DFT results

Formula & Space group & Case & Method & Remark & Result \\
\hline
the reaction SiFI* → SiI* + F* on Ni/Si-terminated NiSi(010) (axes b < a < c) & - & - & harmonic transition-state theory on RPBE//rev-vdW-DF2 & a much lower path may exist & log10 k$_{fwd}$ (s⁻¹) at 200 °C 1.6; log10 k$_{fwd}$ (s⁻¹) at 300 °C 3.5; log10 k$_{fwd}$ (s⁻¹) at 400 °C 4.9; log10 of the site-normalized backward rate constant in s⁻¹ at unit coverages, 300 °C 0.7 \\
amorphous InGaZnO$_{4}$ (a-InGaZnO$_{4}$) & - & Zn atom (bonded to 4 O at 1.90 to 2.14 Å), non-defective cell, melt-quench realization 2 & DFT-r2SCAN & such values missed their lab check; a learned potential made the glass & zinc-67 quadrupolar coupling C_Q -24.3 MHz; electric-field-gradient (EFG) asymmetry η 0.53 \\
gaseous Ir(MeCp)(CO)2 & - & name: dicarbonyl(methylcyclopentadienyl)iridium & ωB97M-V//ωB97X-D3(BJ) & - & C 2p character of the orbital vacated on vertical ionization 56 %; Ir 5d character of the orbital vacated on vertical ionization 27 %; O 2p character of the orbital vacated on vertical ionization 13 %; RMS radius of the orbital vacated by vertical ionization 2.1 Å \\
monoclinic zirconium dioxide & - & antimony atom occupying a zirconium lattice site (Sb$_{Zr}$), charge 0, spin 1/2, about C1 symmetry, nucleus: O with 1 Sb at 2.04 Å and 2 Zr at 2.09 to 2.17 Å, 2.04 Å from the atom with the most spin & r²SCAN on HSE06 geometries & this charge is never the stable one; in a test radical the isotropic part was over 25% off the all-electron value & isotropic ¹⁷O HFCC -67.0 MHz; oxygen-17 anisotropic hyperfine constant b, defined by A∥ = a + 2b -14.0 MHz \\
gas-phase dissociative ionization e⁻ + Mo(NtBu)2(NMe2)2 → Mo(NtBu)(NMe2)2 + NtBu⁺ (rearranged) + 2 e⁻ & - & - & ωB97M-V//ωB97X-D3(BJ) & not checked against measurements; a ground state's spin is unsure & reaction threshold energy from thermochemistry at 0 K 10.69 eV \\
gas-phase reaction Mo(CO)5 + cyclo[NHSiH2NHSiH2] → MoH(cyclo[NSiH2NHSiH2])(CO)5 & - & second reactant: a molecular model of a silazane ring of two Si; surface modeled: silicon nitride & ωB97X-D3(BJ) & a structure keeps a stray imaginary mode & S(TS) − S(separated reactants) at 298 K and 1 bar on the singlet spin surface -156.8 J/(mol K); ΔE$_{ZPE}$ (singlet TS minus separated reactants) -11.3 kJ/mol \\
pseudomorphic Zn on TiN(111), with a full layer of O in the places of the next N & - & - & r²SCAN+rVV10 & - & biaxial misfit strain relative to the film's own hcp (0001) plane (tensile positive) 15.1 %; ε$_{∥}$ relative to fcc (111) at the same atomic volume (+ tensile, − compressive) 9.8 % \\
a-In–Ga–Zn–O with cation ratio In:Ga:Zn = 2:1:1 & - & O atom (bonded to 2 In and 1 Ga; 2.66 Å from the defect) at interstitial H (charge +1; as a hydroxyl; nearest metals In at 2.6 Å, In at 2.7 Å, In at 2.7 Å, Zn at 2.8 Å and Ga at 3.2 Å) & HSE06 on r²SCAN geometries & such values missed their lab check; a learned potential made the glass & C_Q(¹⁷O) 3.93 MHz \\
a-InZnO (In:Zn = 5:1) & - & O atom (bonded to 3 In and 1 Zn at 2.13 to 2.16 Å), non-defective cell, melt-quench realization 2 & DFT-r2SCAN & such values missed their lab check; a learned potential made the glass & C_Q(¹⁷O) 2.46 MHz; electric-field-gradient (EFG) asymmetry η 0.72 \\
the gas-phase reaction Nb(O)Et3 → Nb(O)Et2 + Et & - & - & a collision-limit estimate on ωB97M-V//PBE0-D3(BJ) & not checked against measurements & upper limit of log10 k∞ (k∞ in s⁻¹) at 200 °C -9.8; upper limit of log10 k∞ (k∞ in s⁻¹) at 300 °C -4.8; upper limit of log10 k∞ (k∞ in s⁻¹) at 400 °C -1.3 \\
L12 Al3Sc(111) / 11 atomic planes of Ta-terminated rock-salt TaN(111) / L12 Al3Sc(111) junction & - & stack listed bottom to top, 4:13:4 surface unit cells, maximum strain 2.1%, twist between close-packed rows of successive crystals 14° then 14°, leads twinned & RPBE & the same calculation in r2SCAN missed its lab check; an idealized interface & W$_{adh}$ of the upper Al$_{3}$Sc on TaN 3.10 J m-2 \\
gas-phase reaction SnCl3(NEt2) → SnCl2(NEt2) + Cl & - & - & a collision-limit estimate on CCSD(T)//PBE0-D3(BJ) & not checked against measurements & upper limit of log10 k∞ (k∞ in s⁻¹) at 200 °C -18.2; upper limit of log10 k∞ (k∞ in s⁻¹) at 300 °C -12.0; upper limit of log10 k∞ (k∞ in s⁻¹) at 400 °C -7.6 \\
bare (110) face of RuAl & - & intact adsorbed SiH2I2, θ = 1.00 nm⁻² & r²SCAN on r²SCAN+rVV10 geometries & at best metastable, as a reacted form is lower & WF after adsorption 3.81 eV \\
thermal ALD of Mo on Mo(110) from MoF5, then (CH3)2NNH2 & - & doses: 10 Pa for 2 s then 100 Pa for 10 s, with 5 s purges & a mean-field microkinetic model on r²SCAN+rVV10//rev-vdW-DF2 (worse than guessing on published processes) & this model missed its lab check; no growth of Mo, with solid MoF3 favoured; that may be false, as this functional puts deposition too far uphill & net Mo GPC at 300 °C 0.00 atoms/nm²; net Mo GPC at 400 °C 0.00 atoms/nm² \\
gallium(III) nitride & P6$_{3}$mc & ordered alloy with aluminum at a site fraction x = 1/6 on the gallium sublattice, wurtzite-type, uncharged Ga$_{5}$AlN$_{6}$ cell in space group P31m, under pure shear stress along [-12-10] on (10-10), remaining stresses relaxed & RPBE & - & shear stress (true) at 21% applied shear strain 17.3 GPa; shear stress (true) at 24.5% applied shear strain 18.5 GPa; shear stress (true) at 28% applied shear strain 18.8 GPa; shear stress (true) at 31.5% applied shear strain 18.4 GPa \\
the reaction Al(CH3)Cl* → AlCl* + CH3* on Al-terminated Al3Ta(110) & - & - & harmonic transition-state theory on r²SCAN+rVV10//rev-vdW-DF2 & the same calculation in rev-vdW-DF2 missed its lab check on barriers; the saddle has no imaginary mode on a rigid slab & log10 k$_{fwd}$ (s⁻¹) at 200 °C 4.4; log10 k$_{fwd}$ (s⁻¹) at 300 °C 5.9; log10 k$_{fwd}$ (s⁻¹) at 400 °C 6.9; log10 of the site-normalized backward rate constant in s⁻¹ at unit coverages, 300 °C 12.8 \\